DFT results

Calculations on an O atom (of a hydroxyl; neighbours In at 2.09 Å (which has 5 O), Zn at 2.09 Å (4 O), In at 2.27 Å (6 O); H at 1.001 Å; 1.0 Å from the defect) at interstitial H (charge +1; as a hydroxyl; nearest metals In at 2.4 Å, In at 2.7 Å, Zn at 2.8 Å, Ga at 2.8 Å and In at 2.9 Å) in non-crystalline InGaZnO<sub>4</sub> with LAK on r2SCAN geometries (remark: such values missed their lab check; a learned potential made the glass) yield a C_Q (e²qQ/h) of ¹⁷O of -4.36 MHz and an asymmetry parameter η of the electric field gradient tensor of 0.59.

Calculations on an O atom (bonded to 1 Ga and 2 Zn at 1.85 to 1.93 Å) in non-crystalline In–Ga–Zn oxide with [In]:[Ga]:[Zn] = 1:3:2 (no defects, quench #2) with HSE06 on r2SCAN geometries (remark: such values missed their lab check; a learned potential made the glass) yield a C_Q (e²qQ/h) of ¹⁷O of 4.23 MHz.

Calculations on an O atom (bonded to 2 Ga and 2 Zn; 3.89 Å from the defect) at interstitial H (charge -1; as a hydroxyl; nearest metals Zn at 2.4 Å, Ga at 2.4 Å, Zn at 2.4 Å, Zn at 2.7 Å and Zn at 2.7 Å) in a-GaZnO (Ga:Zn = 1:2) with HSE06 on r2SCAN geometries (remark: such values missed their lab check; a learned potential made the glass; metals trap two of the electrons, and in HSE06 such forms are almost never as stable as charge +1) yield a C_Q (e²qQ/h) of ¹⁷O of 0.94 MHz.

With HSE06 on r2SCAN geometries, we obtain for an O atom (bonded to 4 Zn at 1.94 to 2.01 Å) in a-InZnO (In:Zn = 1:5) (no defects, quench #2) (remark: such values missed their lab check; a learned potential made the glass) a C_Q (e²qQ/h) of ¹⁷O of 1.57 MHz.

Calculations on an O atom (bonded to 1 In, 1 Ga and 1 Zn; to 2 In, 1 Ga and 1 Zn without the defect; 2.43 Å from the defect) at an O vacancy holding one H (charge -1; as H on metal; the missing O was bonded to 1 In, 1 Ga and 2 Zn; nearest metals In at 1.7 Å, In at 2.1 Å, Zn at 2.2 Å, Ga at 2.7 Å and Zn at 3.2 Å) in amorphous In-Ga-Zn oxide (In:Ga:Zn = 1:1:2) with LAK on r2SCAN geometries (remark: such values missed their lab check; a learned potential made the glass; metals trap two of the electrons, and in HSE06 such forms are almost never as stable as charge +1; includes a lasting rearrangement of the glass) yield a C_Q (e²qQ/h) of ¹⁷O of 4.30 MHz.

Calculations on an O atom (bonded to 3 In; 3.18 Å from the defect) at an O vacancy holding one H (charge +1; as H on metal; the missing O was bonded to 4 In; nearest metals In at 1.9 Å, In at 2.2 Å, In at 2.3 Å, In at 2.5 Å and In at 3.7 Å) in non-crystalline In<sub>2</sub>O<sub>3</sub> with DFT (r2SCAN) (remark: such values missed their lab check; a learned potential made the glass) yield a C_Q (e²qQ/h) of ¹⁷O of 4.98 MHz and an asymmetry parameter η of the electric field gradient tensor of 0.12.

With DFT (r2SCAN), we obtain for an O atom (bonded to 1 In and 3 Zn at 1.94 to 2.14 Å) (the higher in coupling of 2 such) in a-InZnO (In:Zn = 1:2) (no defects, quench #2) (remark: such values missed their lab check; a learned potential made the glass) a C_Q (e²qQ/h) of ¹⁷O of 3.16 MHz and an asymmetry parameter η of the electric field gradient tensor of 0.75.

Calculations on an O atom (bonded to 2 In and 2 Zn; 3.07 Å from the defect) at an O vacancy holding two H (charge +2; as one H on metal and a hydroxyl; the missing O was bonded to 2 Ga and 1 Zn; nearest metals Ga at 1.8 Å, Zn at 1.9 Å, Ga at 2.0 Å, Ga at 3.2 Å and Ga at 3.4 Å) in non-crystalline In–Ga–Zn oxide with [In]:[Ga]:[Zn] = 1:1:4 with LAK on r2SCAN geometries (remark: such values missed their lab check; a learned potential made the glass) yield a C_Q (e²qQ/h) of ¹⁷O of 2.66 MHz.

Calculations on an O atom (bonded to 3 Ga at 1.84 to 1.88 Å) (the lower in coupling of 2 such) in a-GaZnO (Ga:Zn = 5:1) (no defects, quench #1) with r2SCAN with semicore states (remark: such values missed their lab check; a learned potential made the glass) yield a C_Q (e²qQ/h) of ¹⁷O of 5.46 MHz.

Calculations on an O atom (bonded to 3 In; 3.13 Å from the defect) at an O vacancy (charge 0; the missing O was bonded to 2 In and 1 Ga; nearest metals Ga at 1.6 Å, In at 2.0 Å, In at 2.6 Å, In at 2.9 Å and In at 3.7 Å) in a-InGaO (In:Ga = 3:1) with DFT (r2SCAN) (remark: such values missed their lab check; a learned potential made the glass) yield a C_Q (e²qQ/h) of ¹⁷O of 5.43 MHz and an asymmetry parameter η of the electric field gradient tensor of 0.57.

Calculations on an O atom (bonded to 4 In at 2.10 to 2.30 Å) in non-crystalline In–Ga–Zn oxide with [In]:[Ga]:[Zn] = 10:1:1 (no defects, quench #3) with LAK on r2SCAN geometries (remark: such values missed their lab check; a learned potential made the glass) yield a C_Q (e²qQ/h) of ¹⁷O of 2.41 MHz.

With r2SCAN with semicore states, we obtain for an O atom (bonded to 2 In and 2 Ga at 1.94 to 2.21 Å) in amorphous In-Ga oxide (In:Ga = 1:2) (defect-free, quenched sample 1) (remark: such values missed their lab check; a learned potential made the glass) a C_Q (e²qQ/h) of ¹⁷O of 1.81 MHz.

Calculations on an O atom (bonded to 1 Ga and 3 Zn at 1.88 to 2.05 Å) in non-crystalline In–Ga–Zn oxide with [In]:[Ga]:[Zn] = 1:3:6 (no defects, quench #2) with DFT (r2SCAN) (remark: such values missed their lab check; a learned potential made the glass) yield a C_Q (e²qQ/h) of ¹⁷O of 3.01 MHz and an asymmetry parameter η of the electric field gradient tensor of 0.46.

With r2SCAN with semicore states, we obtain for an O atom (bonded to 4 In at 2.13 to 2.27 Å) in non-crystalline In–Ga–Zn oxide with [In]:[Ga]:[Zn] = 4:1:1 (no defects, quench #1) (remark: such values missed their lab check; a learned potential made the glass) a C_Q (e²qQ/h) of ¹⁷O of -2.09 MHz.

Calculations on an O atom (bonded to 2 Ga and 1 Zn; 3.23 Å from the defect) at an O vacancy holding one H (charge +1; as H on metal; the missing O was bonded to 2 Ga and 1 Zn; nearest metals Ga at 1.7 Å, Zn at 1.8 Å, Ga at 3.0 Å, Zn at 3.5 Å and Zn at 3.5 Å) in a-GaZnO (Ga:Zn = 1:5) with LAK on r2SCAN geometries (remark: such values missed their lab check; a learned potential made the glass; includes a lasting rearrangement of the glass) yield a C_Q (e²qQ/h) of ¹⁷O of 5.76 MHz.

With LAK on r2SCAN geometries, we obtain for an O atom (bonded to 1 In and 3 Zn at 1.89 to 2.29 Å) in non-crystalline In–Ga–Zn oxide with [In]:[Ga]:[Zn] = 3:1:2 (no defects, quench #4) (remark: such values missed their lab check; a learned potential made the glass) a C_Q (e²qQ/h) of ¹⁷O of -3.60 MHz.